DFT results

Compound, Space group, Theory, Result
CaFeV(P2O7)2, No. 1, r²SCAN+U, O 2p PDOS per atom integrated over occupied states 5.0; barycentre of the filled part of the O 2p band referenced to the valence band edge Ev -4.72 eV
C4H16Br6N2Sn, No. 58, r²SCAN+rVV10, N 2p PDOS per atom integrated over occupied states 3.5; barycentre of the filled part of the N 2p band referenced to the valence band edge Ev -7.55 eV; H 1s PDOS per atom integrated over occupied states 0.6; barycentre of the filled part of the H 1s band referenced to the valence band edge Ev -5.66 eV; Sn 5s PDOS per atom integrated over occupied states 1.2; barycentre of the filled part of the Sn 5s band referenced to the valence band edge Ev -7.47 eV
Y3PtO, No. 63, r2SCAN meta-GGA, Y 4d PDOS per atom integrated over occupied states 1.9; mean energy of the filled yttrium 4d states measured from the Fermi level -2.24 eV; Pt 5d PDOS per atom integrated over occupied states 8.9; mean energy of the filled platinum 5d states measured from the Fermi level -3.64 eV; O 2p PDOS per atom integrated over occupied states 4.9; mean energy of the filled oxygen 2p states measured from the Fermi level -5.58 eV
Pt3CuSi5, No. 15, r2SCAN meta-GGA, Pt 5d PDOS per atom integrated over occupied states 8.9; mean energy of the filled platinum 5d states measured from the Fermi level -5.01 eV; Cu 3d PDOS per atom integrated over occupied states 9.7; mean energy of the filled copper 3d states measured from the Fermi level -2.73 eV; Si 3p PDOS per atom integrated over occupied states 2.7; mean energy of the filled silicon 3p states measured from the Fermi level -4.54 eV
SrCuZnSi2, No. 119, r2SCAN meta-GGA, Cu 3d PDOS per atom integrated over occupied states 9.7; mean energy of the filled copper 3d states measured from the Fermi level -3.34 eV; Zn 3d PDOS per atom integrated over occupied states 9.9; mean energy of the filled zinc 3d states measured from the Fermi level -7.76 eV; Si 3p PDOS per atom integrated over occupied states 3.7; mean energy of the filled silicon 3p states measured from the Fermi level -2.99 eV
Na4Ru(NO2)6·H2O, No. 15, r2SCAN meta-GGA, O 2p PDOS per atom integrated over occupied states 4.6; barycentre of the filled part of the O 2p band referenced to the valence band edge Ev -3.77 eV
C8H16Cl2CuHg2N8, No. 2, r²SCAN+rVV10, Cu 3d PDOS per atom integrated over occupied states 9.3; barycentre of the filled part of the Cu 3d band referenced to the valence band edge Ev -2.40 eV; Hg 5d PDOS per atom integrated over occupied states 9.8; barycentre of the filled part of the Hg 5d band referenced to the valence band edge Ev -7.08 eV; C 2p PDOS per atom integrated over occupied states 2.8; barycentre of the filled part of the C 2p band referenced to the valence band edge Ev -5.27 eV
Mg3Ni2Ga, No. 227, r2SCAN meta-GGA, Ni 3d PDOS per atom integrated over occupied states 9.0; mean energy of the filled nickel 3d states measured from the Fermi level -1.74 eV; Ga 4s PDOS per atom integrated over occupied states 1.5; mean energy of the filled gallium 4s states measured from the Fermi level -7.04 eV; Ga 4p PDOS per atom integrated over occupied states 3.1; mean energy of the filled gallium 4p states measured from the Fermi level -3.54 eV
LaRhCuSn2, No. 129, r2SCAN meta-GGA, La 5d PDOS per atom integrated over occupied states 2.1; mean energy of the filled lanthanum 5d states measured from the Fermi level -2.22 eV; La 4f PDOS per atom integrated over occupied states 0.2; mean energy of the filled lanthanum 4f states measured from the Fermi level -1.51 eV; Rh 4d PDOS per atom integrated over occupied states 8.5; mean energy of the filled rhodium 4d states measured from the Fermi level -2.36 eV
C14H16N6O4, No. 4, r²SCAN+rVV10, C 2p PDOS per atom integrated over occupied states 2.7; barycentre of the filled part of the C 2p band referenced to the valence band edge Ev -4.90 eV; H 1s PDOS per atom integrated over occupied states 0.7; barycentre of the filled part of the H 1s band referenced to the valence band edge Ev -5.07 eV; O 2p PDOS per atom integrated over occupied states 4.4; barycentre of the filled part of the O 2p band referenced to the valence band edge Ev -3.65 eV
FeCo5, P-3m1, r2SCAN meta-GGA, Fe 3d PDOS per atom integrated over occupied states 6.7; mean energy of the filled iron 3d states measured from the Fermi level -3.33 eV; Co 3d PDOS per atom integrated over occupied states 7.7; mean energy of the filled cobalt 3d states measured from the Fermi level -3.21 eV
C14H14N2O4, No. 2, r²SCAN+rVV10, N 2p PDOS per atom integrated over occupied states 3.6; barycentre of the filled part of the N 2p band referenced to the valence band edge Ev -3.80 eV
Sc4SnAsSe2, No. 10, r2SCAN meta-GGA, As 4s PDOS per atom integrated over occupied states 1.6; mean energy of the filled arsenic 4s states measured from the Fermi level -11.47 eV; As 4p PDOS per atom integrated over occupied states 4.1; mean energy of the filled arsenic 4p states measured from the Fermi level -3.30 eV; Se 4p PDOS per atom integrated over occupied states 4.8; mean energy of the filled selenium 4p states measured from the Fermi level -4.79 eV
tetragonal Mo2B, I4/mcm, r2SCAN meta-GGA, Mo 4d PDOS per atom integrated over occupied states 5.1; mean energy of the filled molybdenum 4d states measured from the Fermi level -3.15 eV; B 2p PDOS per atom integrated over occupied states 2.4; mean energy of the filled boron 2p states measured from the Fermi level -4.17 eV
Ca2RuZnN, No. 123, r2SCAN meta-GGA, Ru 4d PDOS per atom integrated over occupied states 7.3; mean energy of the filled ruthenium 4d states measured from the Fermi level -2.03 eV; Zn 3d PDOS per atom integrated over occupied states 10; mean energy of the filled zinc 3d states measured from the Fermi level -7.27 eV; N 2p PDOS per atom integrated over occupied states 4.3; mean energy of the filled nitrogen 2p states measured from the Fermi level -4.48 eV
HfCd2In, No. 123, r2SCAN meta-GGA, In 5p PDOS per atom integrated over occupied states 2.8; mean energy of the filled indium 5p states measured from the Fermi level -3.06 eV
Sc3CSF, P21/m, r2SCAN meta-GGA, F 2p PDOS per atom integrated over occupied states 5.6; mean energy of the filled fluorine 2p states measured from the Fermi level -8.49 eV
Na2Ni(C5O5)2·6H2O, P-1, r²SCAN+U+rVV10, Ni 3d PDOS per atom integrated over occupied states 8.2; barycentre of the filled part of the Ni 3d band referenced to the valence band edge Ev -2.89 eV; H 1s PDOS per atom integrated over occupied states 0.4; barycentre of the filled part of the H 1s band referenced to the valence band edge Ev -7.73 eV; C 2p PDOS per atom integrated over occupied states 2.2; barycentre of the filled part of the C 2p band referenced to the valence band edge Ev -6.64 eV
Sr2Ag17, No. 166, r2SCAN meta-GGA, Ag 4d PDOS per atom integrated over occupied states 9.9; mean energy of the filled silver 4d states measured from the Fermi level -4.84 eV
V12GaSn3, No. 47, r2SCAN meta-GGA, Sn 5s PDOS per atom integrated over occupied states 1.3; mean energy of the filled tin 5s states measured from the Fermi level -8.61 eV; Sn 5p PDOS per atom integrated over occupied states 3.3; mean energy of the filled tin 5p states measured from the Fermi level -3.43 eV
PdAu2Ga6, No. 71, r2SCAN meta-GGA, Ga 4p PDOS per atom integrated over occupied states 2.0; mean energy of the filled gallium 4p states measured from the Fermi level -3.82 eV
C6H5Cl2NaO4S, No. 14, r²SCAN+rVV10, S 3p PDOS per atom integrated over occupied states 1.5; barycentre of the filled part of the S 3p band referenced to the valence band edge Ev -6.65 eV; Cl 3p PDOS per atom integrated over occupied states 5.0; barycentre of the filled part of the Cl 3p band referenced to the valence band edge Ev -2.86 eV
BaVF4, No. 63, r²SCAN+U, Ba 5p PDOS per atom integrated over occupied states 5.9; barycentre of the filled part of the Ba 5p band referenced to the valence band edge Ev -13.54 eV; V 3d PDOS per atom integrated over occupied states 3.4; barycentre of the filled part of the V 3d band referenced to the valence band edge Ev -0.89 eV; F 2p PDOS per atom integrated over occupied states 5.7; barycentre of the filled part of the F 2p band referenced to the valence band edge Ev -6.20 eV
AsP, No. 12, r²SCAN+rVV10, As 4s PDOS per atom integrated over occupied states 1.8; mean energy of the filled arsenic 4s states measured from the Fermi level -11.13 eV; As 4p PDOS per atom integrated over occupied states 3.1; mean energy of the filled arsenic 4p states measured from the Fermi level -4.33 eV; P 3p PDOS per atom integrated over occupied states 3.3; mean energy of the filled phosphorus 3p states measured from the Fermi level -4.67 eV
Li6Ce2UN6, No. 162, r2SCAN meta-GGA, Ce 5d PDOS per atom integrated over occupied states 1.6; mean energy of the filled cerium 5d states measured from the Fermi level -3.46 eV; Ce 4f PDOS per atom integrated over occupied states 1.0; mean energy of the filled cerium 4f states measured from the Fermi level -1.28 eV; U 6d PDOS per atom integrated over occupied states 1.9; mean energy of the filled uranium 6d states measured from the Fermi level -3.84 eV
Ti8Cu3Ag, P4/mmm, r2SCAN meta-GGA, Ti 3d PDOS per atom integrated over occupied states 3.0; mean energy of the filled titanium 3d states measured from the Fermi level -1.43 eV; Cu 3d PDOS per atom integrated over occupied states 9.7; mean energy of the filled copper 3d states measured from the Fermi level -3.56 eV; Ag 4d PDOS per atom integrated over occupied states 9.7; mean energy of the filled silver 4d states measured from the Fermi level -5.39 eV
LaSbO4, No. 14, r2SCAN meta-GGA, Sb 5p PDOS per atom integrated over occupied states 1.1; barycentre of the filled part of the Sb 5p band referenced to the valence band edge Ev -4.15 eV; O 2p PDOS per atom integrated over occupied states 4.9; barycentre of the filled part of the O 2p band referenced to the valence band edge Ev -1.83 eV
MgHfRuIr, No. 216, r2SCAN meta-GGA, Hf 5d PDOS per atom integrated over occupied states 3.0; mean energy of the filled hafnium 5d states measured from the Fermi level -2.71 eV; Ru 4d PDOS per atom integrated over occupied states 7.7; mean energy of the filled ruthenium 4d states measured from the Fermi level -1.75 eV; Ir 5d PDOS per atom integrated over occupied states 8.2; mean energy of the filled iridium 5d states measured from the Fermi level -2.67 eV
PuGeI6, No. 12, r²SCAN+rVV10, I 5p PDOS per atom integrated over occupied states 5.1; barycentre of the filled part of the I 5p band referenced to the valence band edge Ev -1.69 eV
Y5Ge3O, P63/mcm, r2SCAN meta-GGA, O 2p PDOS per atom integrated over occupied states 4.9; mean energy of the filled oxygen 2p states measured from the Fermi level -5.53 eV
LuOF, No. 14, r2SCAN meta-GGA, F 2p PDOS per atom integrated over occupied states 5.6; barycentre of the filled part of the F 2p band referenced to the valence band edge Ev -4.21 eV
Sc4Zr, No. 87, r2SCAN meta-GGA, Sc 3d PDOS per atom integrated over occupied states 1.8; mean energy of the filled scandium 3d states measured from the Fermi level -0.88 eV; Zr 4d PDOS per atom integrated over occupied states 3.4; mean energy of the filled zirconium 4d states measured from the Fermi level -0.89 eV